With r2SCAN+rVV10 with HSE06 band edges, we obtain for rhombohedral trifluoride-structured AlF$_{3}$(01$\bar{1}$2) covered by Au(001) an n-type barrier height of 2.26 eV.
With r²SCAN, we obtain for Ge in place of Si at the interface of NiSi(212) on Si(001) (1.69×10¹⁴ per cm²) (remark: an idealized interface; this method failed its lab check) a barrier height for electrons (Φ$_{B}$,n) of 0.56 eV and a hole Schottky barrier height of 0.22 eV.